Calculated properties

With DFT (r2SCAN), we obtain for TlCaBiO<sub>4</sub> (Imma) an electrons per atom (filled shells, Tl 6s) of 0.8, a band centre from the valence band top (filled shells, Tl 6s) of -6.03 eV, an electrons per atom (filled shells, Tl 6p) of 0.7, a band centre from the valence band top (filled shells, Tl 6p) of -3.69 eV, an electrons per atom (filled shells, Bi 6s) of 1.8 and a band centre from the valence band top (filled shells, Bi 6s) of -8.34 eV.

Calculations on C<sub>6</sub>H<sub>15</sub>BrN<sub>3</sub>NaO<sub>3</sub> (P31c) with r2SCAN+rVV10 yield an electrons per atom (filled shells, C 2p) of 2.6, a band centre from the valence band top (filled shells, C 2p) of -5.06 eV, an electrons per atom (filled shells, O 2p) of 4.7, a band centre from the valence band top (filled shells, O 2p) of -3.71 eV, an electrons per atom (filled shells, N 2p) of 4.1 and a band centre from the valence band top (filled shells, N 2p) of -3.81 eV.